First-principles data

Q: What does r2SCAN+rVV10 give for NaB7C2 in P4/mmm?
A: The enthalpy of formation is -0.04 eV/atom.

Q: What does r2SCAN+rVV10 with HSE06 band edges give for Ba2NF(10-14) with a NaCl(100) overlayer?
A: The VBO (film − the substrate) is -4.09 eV and the CBO (film − the substrate) is 0.760 eV.

Task: estimate the r2SCAN+rVV10 result for monolayer WSe2 on Ag(111).
Answer: unrelaxed interfacial cleavage energy 0.624 J m-2, interfacial separation d_int 2.85 angstrom, work function Φ of the contact 4.56 eV and ΔE_vac on adding the sheet -0.547 eV

Q: What does PBEsol give for TaCrBe in Imma?
A: The D_calc is 10.84 g/cc, the E_hull (compound itself excluded from the hull) is 73 meV atom⁻¹ and the DOS at the Fermi level is 0.70 per eV per atom.

Task: estimate the r2SCAN+rVV10 with HSE06 band edges result for AlInP2(100) [zincblende (110)] with a hexagonal MoS2(0001) overlayer, fit 3.
Answer: VBO (film − the substrate) -0.103 eV and CBO (film − the substrate) -0.843 eV

Task: estimate the r2SCAN+rVV10 result for Rh2S3(100) with a SrMg(110) overlayer (remark: this method failed a lab check: work of separation).
Answer: work of separation (WoS) 2.89 J m-2

Q: What does r2SCAN+rVV10 with HSE06 band edges give for CaWO4(001) contacted by In(001) (remark: this method failed a lab check: a barrier's change between two metals on one substrate)?
A: The n-type SBH is 0.797 eV and the p-type SBH is 4.78 eV.

Task: estimate the r2SCAN+rVV10 with HSE06 band edges result for Fm-3m PbS(100) on I41/amd ScVO4(110).
Answer: VBO (film − the substrate) 3.80 eV and CBO (film − the substrate) 0.107 eV